Calculated properties

| compound | symmetry | system | theory | remark | result |
|---|---|---|---|---|---|
| Co5Ir3Ru4 | C2 | - | TM | doubtful: it includes the strain energy of another functional's geometry | energy of mixing from RuCo2 and RuIr2 in the Immm structure -6.224 meV/atom |
| Ag2F6Pt | R-3 | substitutional Zn impurity at the Ag site (Zn_Ag), 1 of 8 replaced | DFT-PBEsol | - | substitution energy -1.1 eV |
| CsInP2Zn (010) surface | C2/m | film 8.3 angstroms in thickness | HISS | - | calculated smallest direct gap 1.518 eV |
| C2Sc3 | R-3c | substitutional Lu impurity at the Sc site (Lu_Sc), 1 of 18 replaced | r²SCAN+SOC | doubtful: it includes the strain energy of another functional's geometry | substitution energy 0.2 eV |
| TeTi (110) surface | Pnma | film 9.7 angstroms in thickness | MGGAC | - | work function 4.2 eV |
| La4Pt | I4/m | - | DFT-r2SCAN | - | density of states within about 0.4 eV of the Fermi level 1.241 states/eV per atom |
| SrMg2Pt | R3m | In substituting for Mg (site 2 of 2), 12.5% In | rev-vdW-DF2 | - | density of states within about 0.4 eV of the Fermi level 0.514 states/eV per atom |
| FeO6Sr2Ta | Fm-3m | neutral H at an interstitial site (H_i), relative to the pure elements, supercell of 30 atoms | DFT-HSE06 | not the ground state; doubtful: it includes the strain energy of another functional's geometry | formation energy 3.5 eV |
| InPRb | C2/m | neutral vacancy on the In sublattice (V_In), 36-atom simulation cell | DFT-r2SCAN | doubtful: the moment doesn't fit the electron count, so bands are partly filled on this k-mesh | net spin moment of the cell 0.503 μB; largest spin moment on one atom 0.146 μB |
| BaF6Mo | - | slab cut parallel to the (11-20) plane, ≈11-Å-thick layer with the outermost F substituted by Br, indices in the ordered crystal's lattice basis | DFT-PBEsol | - | mean distance to the nearest neighbour 2.135 Å; height between the outermost atoms 11.94 Å; distance from a replaced site to the nearest atom of the rest of the film 2.471 Å |
| Ge4Ir3La2Mg | C222 | substitutional Ga impurity at the Ge site (Ga_Ge) (site 1 of 3), 1 of 12 replaced | DFT-PBEsol | - | density of states within about 0.4 eV of the Fermi level 0.595 states/eV per atom |
| Ge2Pd6S | P31m | neutral vacancy on the Ge sublattice (V_Ge), relative to the pure elements, supercell of 27 atoms | vdW-DF-cx | doubtful: it includes the strain energy of another functional's geometry | formation energy 2.0 eV |
| PdNi7 | P4/mmm | Pt substituting for Ni (site 3 of 4), 7.14% Pt | DFT-PBEsol | - | lattice constant a 2.540 Å; lattice constant c 14.00 Å; mean distance from the doped site to its 12 nearest neighbours 2.543 Å; change in volume per atom 2.848 % |
| NNi3Pd | C2/m | neutral vacancy on the N sublattice (V_N), relative to the pure elements, supercell of 30 atoms | DFT-PBEsol | - | formation energy 0.3 eV |
| ScAu5 | P-62m | (10-10) surface, 4.3 Å film | WC | doubtful | density of states within about 0.2 eV of the Fermi level 0.603 states/eV per atom |
| FeWO4Cl | P4/nmm | - | TASK | not the ground state | largest spin moment on one atom 4.220 μB |